First-principles data

Q: What does PBE0-D3(BJ)/SMD//B3LYP-D4 give for HF$_{2}$⁻ attack on SiH$_{3}$-Cl in water leading to Si–Cl cleavage (3 additional explicit H₂O, etchant at 1 mol L⁻¹, associative reaction path) (remark: this method missed its lab check; no saddle was found, so a constrained structure stands in for it)?
A: The ΔG‡(TS1) vs. separated reactants (Si–F formation, 25 °C) is 25.4 kJ mol⁻¹ and the Gibbs free energy of TS2 (Si–Cl bond cleavage) relative to the separated reactants at 25 °C is -0.3 kJ mol⁻¹.

Q: What does PBE0-D3(BJ)/SMD//B3LYP-D4 give for the aqueous cleavage of the Si-Si bond of Si(OSiH3)(SiH3)(OH)-SiH3 (a cluster model of silicon with oxygen) by HF (3 additional explicit H₂O, etchant at 1 mol L⁻¹, associative reaction path) (remark: this method missed its lab check; in ωB97M-V/SMD it lies below a neighboring minimum, so is no barrier from that side)?
A: The G$_{rel}$ of the 1st TS (Si–F formation with 2-fold H transfer, 25 °C, separated reactants as reference) is 48.0 kJ mol⁻¹.

Task: estimate the ωB97M-V/C-PCM//B3LYP-D4 result for the aqueous cleavage of the Si-O bond of SiH(SiH3)2-OH (a cluster model of silicon) by HF (3 further explicit waters, etchant at 1 mol/L, associative path) (remark: this method missed its lab check; in ωB97M-V/SMD it lies below a neighboring minimum, so is no barrier from that side).
Answer: G$_{rel}$ of the 1st TS (Si–F formation with 2-fold H transfer, 25 °C, separated reactants as reference) 63.8 kJ mol⁻¹ and G$_{rel}$ of the second TS (Si–O bond rupture with 2 H transfers, 25 °C, isolated reactants = 0) 66.9 kJ mol⁻¹

Task: estimate the ωB97M-V/SMD//B3LYP-D4 result for the aqueous cleavage of the Si-Ge bond of SiHF2-GeH3 (a cluster model of SiGe) by OH⁻ (3 further explicit waters, etchant at 1 mol/L, associative path) (remark: this method missed its lab check; no saddle was found, so a constrained structure stands in for it).
Answer: free energy of TS1 (Si–O formation with H transfer) relative to the isolated reactants at 25 °C 37.4 kJ mol⁻¹

Q: What does r²SCAN-D4/SMD//B3LYP-D4 give for the aqueous-phase breaking of the Ge-H bond of GeF$_{3}$-H by the F⁻ ion (3 additional explicit H₂O, etchant at 1 mol L⁻¹, associative reaction path) (remark: this method missed its lab check; no saddle was found, so a constrained structure stands in for it)?
A: The free energy of TS1 (Ge–O formation with H transfer) relative to the isolated reactants at 25 °C is 48.8 kJ mol⁻¹.

Task: estimate the LC-ωPBE-D3(BJ)/SMD//B3LYP-D4 result for the oxidation of the Si–H bond in SiH$_{2}$F-H by H$_{2}$O$_{2}$ in aqueous solution (extra explicit H2O: 3, etchant: 1 mol/L, reaction type: multistep oxidation) (remark: this method missed its lab check; no saddle was found, so a constrained structure stands in for it; in ωB97M-V/SMD it lies below a neighboring minimum, so is no barrier from that side).
Answer: ΔG‡(TS1) vs. separated reactants (Si–O formation, 25 °C) 24.6 kJ mol⁻¹

Task: estimate the ωB97M-V/SMD//B3LYP-D4 result for aqueous HO$_{2}$⁻ oxidation of the Si–Ge bond in SiGe below its native oxide (modeled by the cluster Si(OSiH$_{3}$)(GeH$_{3}$)$_{2}$-GeH$_{3}$) (extra explicit H2O: 3, etchant: 1 mol/L, reaction type: multistep oxidation) (remark: this method missed its lab check; no saddle was found, so a constrained structure stands in for it; in ωB97M-V/SMD it lies below a neighboring minimum, so is no barrier from that side).
Answer: ΔG‡(TS1) vs. separated reactants (Si–O formation, 25 °C) 23.0 kJ mol⁻¹

Task: estimate the ωB97M-V/SMD//B3LYP-D4 result for N(CH$_{3}$)$_{4}$⁺-assisted Si–Ge cleavage by aqueous OH⁻ in the SiH$_{2}$(GeH$_{3}$)-GeH$_{3}$ model of SiGe (3 additional explicit water molecules, 1 M preassociated etchant, associative pathway) (remark: this method missed its lab check; a structure keeps a stray imaginary mode; the vibrations don't confirm a saddle).
Answer: ΔG‡(TS1) vs. separated reactants (Si–O formation, 25 °C) 46.9 kJ mol⁻¹